Simulation summary

| compound | space group | theory | remark | CBM effective mass [m_e] |
|---|---|---|---|---|
| LaAlGa2O6 | R-3 | TM | - | 0.41 |
| monoclinic Al2GaBSb4 | #6 | DFT-LDA | - | 0.21 |
| antiperovskite Li3OBr | #221 | DFT (PBEsol) | - | 0.39 |
| monoclinic Mg2Si2P3Sb | #5 | hybrid DFT (HSE06) | - | 0.31 |
| orthorhombic Au2Rb2SeS3 | #38 | r2SCAN+rVV10 | - | 0.65 |
| monoclinic Bi2CuAgS2Te2 | #5 | r2SCAN+D4 | - | 0.48 |
| monoclinic GaAlIn2Se4 | #5 | hybrid DFT (HSE06) | - | 0.31 |
| Sr2Ca2Bi2S | I4/mmm | TASK | - | 0.31 |
| orthorhombic Si3GeS4Se4 | #44 | SCAN | - | 0.33 |
| CdHg5S4Se2 | P1 | rVV10 | - | 0.65 |
| CdHfN2 | I-42d | DFT (PBEsol) | - | 0.46 |
| MgHgTe2 | P3m1 | hybrid DFT (HSE06) | - | 0.08 |
| monoclinic Al2Si2S5O | #8 | HISS | doubtful | 0.42 |
| trigonal TiCdTeO6 | #149 | MS0 | - | 0.44 |
| Ba2SrMg6N6 | P-31m | DFT (PBEsol) | - | 0.49 |
| monoclinic AlYO3 | #11 | DFT (r2SCAN) | - | 0.48 |
| triclinic SnKSe2S | #2 | DFT-LDA | - | 0.48 |
| Ba2ZnO2Cl2 | C2/m | DFT (PBEsol) | - | 0.44 |
| orthorhombic TiLiNO | #59 | TASK | doubtful | 0.96 |
| orthorhombic TlLi3I4 | #65 | MGGAC | - | 0.41 |
| rhombohedral BeRbK3As2 | #160 | DFT (PBEsol) | - | 0.26 |
| orthorhombic In3PAsSb | #21 | hybrid DFT (HSE06) | - | 0.03 |
| B7NAs6 | R3 | r2SCAN+D3(BJ)-ATM | - | 0.30 |
| Sr2CdO2ClBr | I4mm | MS1 | - | 0.34 |